{"compound": "(112̄0)-oriented trigonal Hf₃TiBi₂P₂ surface", "space_group": "No. 156", "system": "3.8 Å thin film", "method": "DFT-PBEsol", "surface energy [J/m^2]": 1.22}
{"compound": "WFe2Ni", "space_group": "I-4m2", "system": "(100) surface, 3.6 Å film", "method": "DFT (r2SCAN)", "surface energy [J/m^2]": 2.76}
{"compound": "GaAl3AsSb3", "space_group": "P3m1", "system": "(11-20) surface, 10.7 Å film", "method": "DFT (r2SCAN)", "surface energy [J/m^2]": 0.52}
{"compound": "(010)-oriented orthorhombic Ti₂ZnGe₃ surface", "space_group": "No. 38", "system": "3.7 Å thin film", "method": "SG4", "remark": "doubtful: it includes the strain energy of another functional's geometry", "surface energy [J/m^2]": 1.88}
{"compound": "(112̄0)-oriented rhombohedral NiPtO₃ surface", "space_group": "No. 148", "system": "7.7 Å thin film", "method": "AM05", "remark": "not the ground state; doubtful: it includes the strain energy of another functional's geometry", "surface energy [J/m^2]": 1.40}
{"compound": "(110)-oriented orthorhombic SrCaHgP₂ surface", "space_group": "No. 36", "system": "12.3 Å thin film", "method": "vdW-DF-C09", "remark": "doubtful: it includes the strain energy of another functional's geometry", "surface energy [J/m^2]": 1.25}
{"compound": "La2SbO2", "space_group": "I4/mmm", "system": "(100) surface, 8.0 Å film", "method": "DFT (r2SCAN)", "surface energy [J/m^2]": 0.87}
{"compound": "(101̄0)-oriented hexagonal RuAl₆Si₂ surface", "space_group": "No. 189", "system": "11.7 Å thin film", "method": "PET-OMAD-S (machine-learned potential)", "surface energy [J/m^2]": 0.99}
{"compound": "VW8Mo4", "space_group": "R-3m", "system": "(0001) surface, 11.7 Å film", "method": "hybrid DFT (HSE06)", "remark": "doubtful: it includes the strain energy of another functional's geometry", "surface energy [J/m^2]": 3.71}
{"compound": "CaLaCo4Ge4", "space_group": "P4/mmm", "system": "(101) surface, 14.8 Å film", "method": "r2SCAN+rVV10", "remark": "doubtful: it includes the strain energy of another functional's geometry", "surface energy [J/m^2]": 1.76}
{"compound": "(100)-oriented tetragonal SrMgAg₅ surface", "space_group": "No. 119", "system": "10.8 Å thin film", "method": "DFT (r2SCAN)", "surface energy [J/m^2]": 0.93}
{"compound": "(010)-oriented monoclinic HfNbTi₂C₄ surface", "space_group": "No. 8", "system": "6.3 Å thin film", "method": "GAM", "remark": "doubtful: it includes the strain energy of another functional's geometry", "surface energy [J/m^2]": 3.10}